First-principles data

At the DFT (LDA) level, IrTiSi$_4$ in R-3m, rhombohedral shows a D(E) averaged from about 0.2 eV below to about 0.2 eV above E$_F$ of 0.380 states/eV per atom.
According to DFT-PBE, a two-dimensional crystal of NbHfS$_4$ (biaxially strained in plane by -1%) has a D(E) averaged from about 0.2 eV below to about 0.2 eV above E$_F$ of 0.355 states/eV per atom.
According to DFT-PBEsol, NbTaHf$_2$C$_4$ in C2/m, monoclinic ((001) biaxial strain, ε = +3%) has a D(E) averaged from about 0.2 eV below to about 0.2 eV above E$_F$ of 0.312 states/eV per atom, a strain-induced change in total energy of 39.68 meV per atom and a half-trace of the in-plane stress tensor (compression negative) of 17.35 GPa.
According to DFT-r2SCAN, SnGe in Fmmm, orthorhombic (+1.2% shear, axes [100] and [010]) has a D(E) averaged from about 0.2 eV below to about 0.2 eV above E$_F$ of 0.344 states/eV per atom, a Fermi-surface average of v$_F$ of 9.557 10⁵ m/s, a strain-induced change in total energy of 0.210 meV per atom and a shearing stress (τ) of 0.308 GPa.
According to DFT (LDA), CuAlTi$_2$ in P4/mmm, tetragonal has a D(E) averaged from about 0.2 eV below to about 0.2 eV above E$_F$ of 0.852 states/eV per atom and a Fermi-surface average of v$_F$ of 2.779 10⁵ m/s.
According to DFT (LDA), ZrWC2 in P-6m2 has a D(E) averaged from about 0.2 eV below to about 0.2 eV above E$_F$ of 0.642 states/eV per atom and a Fermi-surface average of v$_F$ of 3.097 10⁵ m/s.
At the DFT-PBEsol level, BiPbMnBa in Imm2, orthorhombic (+3.6% strain applied along the [001] axis) shows a D(E) averaged from about 0.2 eV below to about 0.2 eV above E$_F$ of 0.570 states/eV per atom and a maximum local spin moment of 3.960 Bohr magnetons.
At the DFT (LDA) level, V$_2$Sc$_2$GeSi in P4mm, tetragonal (+1% strain applied along the [100] axis) shows a D(E) averaged from about 0.2 eV below to about 0.2 eV above E$_F$ of 1.119 states/eV per atom and a maximum local spin moment of 0.000 Bohr magnetons.
At the DFT-PBEsol level, VCdN$_2$ in R-3m, rhombohedral shows a D(E) averaged from about 0.2 eV below to about 0.2 eV above E$_F$ of 0.506 states/eV per atom, a Fermi-surface average of v$_F$ of 2.012 10⁵ m/s, a spin polarisation in the vicinity of the Fermi level of 62.81 % and a maximum local spin moment of 0.837 Bohr magnetons.
According to r²SCAN+D3(BJ), SbBP$_2$ in P3m1, trigonal (constrained to the AlBP$_2$ lattice) has a D(E) averaged from about 0.2 eV below to about 0.2 eV above E$_F$ of 0.469 states/eV per atom.
According to DFT-PBEsol, Al$_2$B$_2$N$_3$Sb in Amm2, orthorhombic has a D(E) averaged from about 0.2 eV below to about 0.2 eV above E$_F$ of 0.170 states/eV per atom.
According to rev-vdW-DF2, HfWSSe$_3$ in P3m1, trigonal (constrained to the WMoSSe$_3$ lattice) has a D(E) averaged from about 0.2 eV below to about 0.2 eV above E$_F$ of 0.332 states/eV per atom.